First-principles data

hexagonal Hf₆CuGa₂ (P6̄2m, No. 189) by r²SCAN -> elastic constant (C11) 218 GPa, elastic constant (C12) 82.1 GPa, elastic constant (C13) 89.2 GPa, elastic constant (C33) 195 GPa, elastic constant (C44) 87.0 GPa
monoclinic Ti₅Nb₂Mo₂ (C2/m, No. 12) by r²SCAN -> elastic constant (C44) 69.9 GPa, elastic constant (C55) 55.7 GPa, elastic constant (C66) 19.1 GPa, elastic constant (C15) -1.8 GPa, elastic constant (C25) 8.3 GPa, elastic constant (C35) -3.6 GPa